Computed values

compound & case & functional & electron work function [eV] \\
\hline
Hf2ZrS6 & Sb at the S position (Sb_S) (next to 3 Hf) in a sheet, sublattice concentration 1/18 & GGA-PBEsol & 5.58 \\